Simulation summary

Task: estimate the r2SCAN and r2SCAN+rVV10 result for B2 Se6 Sr1 (space group Cmc21) (remark: signs depend on the cell's orientation).
Answer: electro-optic coefficient r51 1.90 pm/V, electro-optic coefficient r23 0.92 pm/V, electro-optic coefficient r33 0.79 pm/V, electro-optic coefficient r42 0.48 pm/V and electro-optic coefficient r13 0.02 pm/V